First-principles data

1. clean Rh(111), Ni atom (in C3NiO3; bonded to 3 C, and to 3 Rh of the surface) of the adsorbed product of the step Ni(CO)4 → Ni(CO)3* + CO*, coverage 1.01 per nm²: r2SCAN ΔSCF on r2SCAN+rVV10 geometries (remark: not checked against measurements; the product may have lower forms; less sure for a transition metal in a compound) XPS chemical shift of Ni 2p3/2 vs. Ni bonded to 4 C in Ni(CO)4(g) (adsorbate-free surface work function added) -3.64 eV, Ni 2p3/2 binding-energy shift excluding final-state relaxation, with the pre-adsorption surface work function added (reference: Ni bonded to 4 C in gas-phase Ni(CO)4) -1.21 eV, final-state (FS) term of the Ni 2p3/2 CLS (ref. Ni bound to 4 C in Ni(CO)4 gas, adsorbate-free surface WF added) -2.43 eV
2. bare Cu(111), Ni atom (bonded to 4 C, and to 3 Cu of the surface) of intact adsorbed Ni(CO)4, coverage 1.14 per nm²: r2SCAN ΔSCF on r2SCAN+rVV10 geometries (remark: not checked against measurements; less sure for a transition metal in a compound) XPS chemical shift of Ni 2p3/2 vs. Ni bonded to 4 C in Ni(CO)4(g) (adsorbate-free surface work function added) -2.69 eV, Ni 2p3/2 binding-energy shift excluding final-state relaxation, with the pre-adsorption surface work function added (reference: Ni bonded to 4 C in gas-phase Ni(CO)4) -0.22 eV, final-state (FS) term of the Ni 2p3/2 CLS (ref. Ni bound to 4 C in Ni(CO)4 gas, adsorbate-free surface WF added) -2.47 eV
3. bare RuAl(110), Ni atom (bonded to 4 C, and to 2 Al and 2 Ru of the surface) of intact adsorbed NiCp2, coverage 1.00 per nm²: r2SCAN ΔSCF on r2SCAN+rVV10 geometries (remark: not checked against measurements; partly dissociated, with a bond stretched by over 18%; less sure for a transition metal in a compound) XPS chemical shift of Ni 2p3/2 vs. Ni bonded to 4 C in Ni(CO)4(g) (adsorbate-free surface work function added) -4.58 eV, Ni 2p3/2 binding-energy shift excluding final-state relaxation, with the pre-adsorption surface work function added (reference: Ni bonded to 4 C in gas-phase Ni(CO)4) -1.94 eV, final-state (FS) term of the Ni 2p3/2 CLS (ref. Ni bound to 4 C in Ni(CO)4 gas, adsorbate-free surface WF added) -2.64 eV
4. bare NiSi(010), in the setting Pnma, whose b is the shortest axis, surface Ni atom (bonded to 5 Si, and to F of the adsorbate; 0.3 Å above the adsorbate-free surface's top heavy atom) beside intact adsorbed TaF5, coverage 0.89 per nm²: r2SCAN ΔSCF on r2SCAN+rVV10 geometries (remark: its lab check passed, but had no case like this; the thin slab distorts; the surface is metastable, as it has a lower form; partly dissociated, with a bond stretched by over 18%; at best metastable, as a reacted form is lower) Ni 2p3/2 relative binding energy (substrate line set to zero) -1.02 eV, initial-state term of ΔE_B(Ni 2p3/2) relative to the substrate line -0.90 eV, final-state contribution to the Ni 2p3/2 core-level shift relative to the substrate peak -0.12 eV